{"compound": "O vacancy with added H near the interface of orthorhombic Hf0.5Zr0.5O2(100) on amorphous SiO2", "system": "d = 0.7 Å from interface 1, in the o-Hf0.5Zr0.5O2 region", "method": "DFT-r2SCAN", "remark": "one site in one model; the passivant doesn't stay bonded at the defect; includes a wider rearrangement of the stack; its depth differs with its charge; the same calculation in HSE06 missed its lab check", "transition level above valence band of orthorhombic Hf0.5Zr0.5O2 (+3/+1) [eV]": 2.67}